Computed values

| Compound | Symmetry | Theory | Result |
|---|---|---|---|
| rock-salt PdH | - | r²SCAN | formation enthalpy -0.06 eV per atom |
| Co1 Fe6 Rh2 | I4/mmm, no. 139 | r²SCAN | shear modulus μ 94 GPa; modulus of elasticity 244 GPa |
| C2 Pd3 | Immm, no. 71 | r²SCAN | atomic volume 12.5 Å³/atom |
| Ba1 Ge4 Sr1 | P-3m1, no. 164 | r²SCAN | density ρ 5.37 g/cm3; energy above the convex hull of competing phases 15 meV atom⁻¹; crystal binding energy relative to isolated atoms 3.81 eV per atom; total density of states (TDOS) at E_F 0.09 per eV per atom |
| Mo3C2 | P-3m1 | r²SCAN | shear modulus μ 141 GPa; modulus of elasticity 366 GPa |
| Bi2 Po2 S1 | R-3m, no. 166 | r2SCAN+D4 | atomic volume 33.4 Å³/atom |
| Bi6 Br6 Ni1 O12 Sr5 | Amm2, no. 38 | HSE06 | theoretical band-gap energy 3.35 eV |
| Cs1 In4 Se6 Tl3 | C2/m, no. 12 | HSE06+D3 | theoretical E_g (direct) 0.67 eV; theoretical band gap including spin-orbit coupling 0.60 eV; density ρ 6.47 g/cm3; energy above the convex hull of competing phases 19 meV atom⁻¹ |
| Ag2 Mg1 O4 Zr1 | P2/m, no. 10 | HSE06 | theoretical E_g (direct) 3.43 eV; theoretical band gap including spin-orbit coupling 3.11 eV |
| Mo1 O7 V2 | P2_1, no. 4 | r2SCAN+U+rVV10 | atomic volume 10.5 Å³/atom |
| Fe1 Ga1 Ir1 | C2/m, no. 12 | r2SCAN with spin-orbit coupling in second variation | orbital magnetic moment of the most magnetic atom (r2SCAN) 0.071 μB |
| S6 Sn1 | P-1, no. 2 | r2SCAN+rVV10 | magnetization M 0.00 Bohr magnetons per atom |